{"formula": "clean copper (111) surface", "case": "reaction Ru(tmm)(CO)3 → Ru(tmm)(CO)2* + CO* (Ru(tmm)(CO)3 = tricarbonyl(trimethylenemethane)ruthenium) at a full inhibitor layer of 1-hexyne (bound by BuCCH → C6H9* + ½ H2; 6.1 per nm²), less one molecule per cell,, in-plane cell area 1.48 nm²", "xc": "optB88-vdW//r2SCAN+rVV10", "remark": "not checked against measurements; the inhibitors move aside, over an unknown barrier", "energy of the adsorbed products relative to the separated reactants [eV]": 0.31}
{"formula": "the reaction CCN* → CN* + C* on Ru(0001)", "xc": "r2SCAN+rVV10//rev-vdW-DF2", "remark": "not checked against measurements", "reaction energy at infinite separation of the adsorbed species [eV]": -0.97}
{"formula": "C₂H₅ dissociation into CH₃ and CH₂ on the Si-terminated (011) surface of IrSi (lattice axes b < a < c)", "xc": "rev-vdW-DF2", "remark": "not checked against measurements", "reaction energy at infinite separation of the adsorbed species [eV]": 0.10}
{"formula": "amorphous Si-O-C network in which 9% of the atoms are C and none are H (model stoichiometry Si₄₂C₁₀O₆₄)", "case": "reaction Si-O + H2O → Si-OH + H-O of one molecule with one Si-O bond, at a typical Si–O–Si linkage of 134°, breaking bond 1.63 Å, target Si bonded to 4 O, leaving O to 2 Si", "xc": "rev-vdW-DF2 on r2SCAN+rVV10 geometries", "remark": "the same calculation in r2SCAN+rVV10 missed its lab check on reaction energies; the glass is a bond-switching model; the attacked bond doesn't fully break", "energy of reaction from the separated gas molecule and glass, negative when energetically favored [eV]": 0.63}
{"formula": "reaction cyclo[CH(Si)CHCHCHCH]* → (Cp)* + Si* on Si-terminated ZrSi2(021) (axes c < a < b)", "xc": "rev-vdW-DF2", "remark": "not checked against measurements", "reaction energy at infinite separation of the adsorbed species [eV]": -0.18}
{"formula": "cleavage of bromine from surface-bound SiBr₃I, with SiBr₂I and Br both staying adsorbed, on TaSi₂(101̄2) terminated by silicon", "xc": "rev-vdW-DF2", "remark": "not checked against measurements", "reaction energy at infinite separation of the adsorbed species [eV]": -1.55}
{"formula": "H-transfer step from adsorbed CH₃CCH to the Rh(111) surface, CH₃CCH* → CH₃CC* + H*", "xc": "rev-vdW-DF2", "remark": "not checked against measurements", "reaction energy at infinite separation of the adsorbed species [eV]": 0.28}
{"formula": "decomposition of surface-bound CH₃OH to surface-bound CH₂OH and H on Mo(110) with 6.2 coadsorbed Br atoms per nm²", "case": "slab cell with a surface area of 1.12 nm²", "xc": "r2SCAN+rVV10//rev-vdW-DF2", "remark": "not checked against measurements", "reaction energy at infinite separation of the adsorbed species [eV]": -0.07}